Relaxed structures from a DFT study of these cases:
- perovskite CaTiO3 with 1 La for Ca and 1 Sc for Ti in 8 formula units; one quasi-random cell, stress-free
- perovskite LaScO3; stress-free

They can include metastable forms, forms that only their symmetry keeps from distorting, and reference structures, such as a clean host or a free molecule. Many lattices were held, and may come from another functional. Learned potentials proposed many of the starting structures, and made any amorphous part.

A crystal, started in the perovskite structure (7 Ca, 1 La, 24 O, 1 Sc and 7 Ti atoms), loosely relaxed in PBEsol with the lattice free:
40
Lattice="7.6837 -0.0049 0.0698 -0.0049 7.6504 -0.0039 0.0698 -0.0039 7.6967" pbc="T T T"
O 1.624 2.297 0.024
O 6.067 1.593 0.077
O 6.095 6.043 0.072
Ca 4.068 0.012 0.178
Ca 0.136 7.648 0.202
O 2.157 0.073 1.544
O 3.945 5.358 1.63
O 3.882 2.232 1.662
O 6.176 3.799 1.788
Ti 1.96 1.949 1.858
Ti 5.793 1.93 1.918
Sc 1.96 5.711 1.931
Ti 5.771 5.735 1.912
O 5.437 -0.002 2.235
O 0.019 1.615 2.209
O 7.636 6.012 2.347
O 1.744 3.735 2.431
Ca 3.764 3.813 3.651
Ca 7.531 3.827 3.769
O 2.248 1.539 3.92
O 5.506 2.195 3.938
La 0.204 -0.001 3.968
O 5.453 5.437 3.952
O 2.259 6.117 3.959
Ca 4.014 7.643 4.073
O 5.989 -0.004 5.52
O 2.358 3.81 5.539
O 7.69 5.438 5.51
O 7.715 2.208 5.551
Ti 2.034 1.945 5.765
Ti 5.807 1.947 5.803
Ti 5.814 5.699 5.79
Ti 2.033 5.758 5.835
O 1.584 0.009 6.069
O 3.887 1.609 6.155
O 5.583 3.813 6.234
O 3.885 6.033 6.189
Ca 7.611 3.829 7.547
Ca 3.703 3.827 7.587
O 1.635 5.359 7.643

A crystal, started in the perovskite structure (7 Ca, 1 La, 24 O, 1 Sc and 7 Ti atoms), relaxed in PBEsol with the lattice free:
40
Lattice="7.6819 -0.0073 -0.0745 -0.0073 7.6548 0.0065 -0.0745 0.0065 7.6875" pbc="T T T"
O 2.241 1.56 0.019
O 5.441 2.197 -0.035
O 5.413 5.455 -0.04
Ca 7.447 3.829 0.069
Ca 3.696 3.842 0.225
O 1.635 3.751 1.496
O 7.654 1.546 1.592
O 7.576 6.124 1.566
O 5.328 0.007 1.729
Ti 1.878 1.92 1.847
Ti 5.692 5.752 1.85
Ti 5.675 1.967 1.887
Sc 1.904 5.734 1.928
O 6.155 3.808 2.049
O 3.827 2.28 2.215
O 3.893 5.344 2.262
O 2.133 0.083 2.398
La 0.054 0.01 3.707
Ca 3.973 0.018 3.711
O 6.004 1.678 3.81
O 6.041 5.975 3.827
O 1.559 2.265 3.901
O 1.526 5.414 3.949
Ca 3.571 3.836 3.994
Ca 7.471 3.843 3.978
O 5.495 3.829 5.404
O 3.811 6.055 5.419
O 3.803 1.616 5.453
O 1.538 0.027 5.565
Ti 5.647 1.937 5.748
Ti 5.639 5.744 5.725
Ti 1.822 1.956 5.761
Ti 1.822 5.702 5.826
O 5.965 0.01 6.025
O 2.267 3.825 6.046
O -0.048 2.221 6.106
O -0.054 5.468 6.145
Ca 3.897 0.008 7.445
O 2.215 6.098 7.637
Ca 0.112 7.658 7.571

A crystal, started in the perovskite structure (7 Ca, 1 La, 24 O, 1 Sc and 7 Ti atoms), relaxed in r2SCAN+rVV10 with the lattice free:
40
Lattice="7.6924 -0.006 -0.0642 -0.006 7.6709 0.0053 -0.0641 0.0053 7.6953" pbc="T T T"
O 2.239 1.574 0.019
O 5.449 2.196 -0.03
O 5.419 5.479 -0.036
Ca 7.472 3.835 0.071
Ca 3.707 3.849 0.222
O 1.639 3.759 1.506
O 7.662 1.564 1.604
O 7.585 6.132 1.573
O 5.345 0.015 1.744
Ti 1.889 1.932 1.865
Ti 5.689 1.956 1.891
Sc 1.906 5.746 1.93
Ti 5.709 5.746 1.874
O 6.155 3.822 2.053
O 3.834 2.284 2.214
O 3.9 5.372 2.262
O 2.137 0.085 2.382
La 0.051 0.01 3.726
Ca 3.97 0.012 3.727
O 6.01 1.698 3.822
O 6.048 5.978 3.836
O 1.576 2.268 3.902
Ca 3.596 3.846 3.997
Ca 7.495 3.847 3.983
O 1.539 5.427 3.953
O 5.512 3.837 5.431
O 3.823 6.053 5.43
O 3.814 1.628 5.465
O 1.566 0.025 5.57
Ti 5.664 1.94 5.762
Ti 1.845 1.96 5.778
Ti 1.843 5.718 5.83
Ti 5.657 5.749 5.753
O 5.973 0.011 6.027
O -0.04 2.211 6.103
O 2.264 3.831 6.055
O -0.047 5.489 6.143
Ca 3.908 0.006 7.477
Ca 0.123 0.005 7.577
O 2.222 6.102 7.643

A crystal, started in the perovskite structure (7 Ca, 1 La, 24 O, 1 Sc and 7 Ti atoms), relaxed in LDA with the lattice free:
40
Lattice="7.6004 -0.0064 -0.0777 -0.0064 7.582 0.0047 -0.0776 0.0047 7.6117" pbc="T T T"
O 2.215 1.546 0.009
O 5.364 2.191 -0.042
O 5.338 5.394 -0.047
Ca 7.366 3.791 0.061
Ca 3.651 3.802 0.238
O 1.599 3.719 1.456
O 7.486 6.082 1.531
O 7.552 1.53 1.562
O 5.252 0.014 1.701
Ti 5.644 1.919 1.849
Ti 5.637 5.672 1.847
Ti 1.887 1.919 1.874
Sc 1.875 5.676 1.906
O 6.093 3.78 2.031
O 3.77 2.273 2.19
O 3.838 5.284 2.238
O 2.11 0.081 2.368
La 0.053 0.009 3.676
Ca 3.946 0.009 3.668
O 5.923 1.658 3.766
O 1.532 2.25 3.844
O 5.958 5.928 3.779
O 1.487 5.357 3.903
Ca 3.542 3.798 3.957
Ca 7.392 3.801 3.953
O 5.426 3.793 5.336
O 3.747 1.59 5.384
O 3.753 6.002 5.356
O 1.518 0.023 5.508
Ti 1.842 1.931 5.729
Ti 5.608 1.917 5.691
Ti 5.607 5.678 5.691
Ti 1.845 5.661 5.754
O 5.898 0.011 5.975
O -0.061 2.201 6.037
O 2.246 3.789 5.984
O 7.529 5.405 5.999
Ca 3.863 0.005 7.369
Ca 0.146 0.005 7.489
O 2.18 6.052 7.56
